Calculated properties

Calculations on hafnium indium carbide MAX phase with r²SCAN (remark: without LO-TO splitting) yield a highest phonon wavenumber at q = 0 (without LO–TO splitting) of 601 cm-1.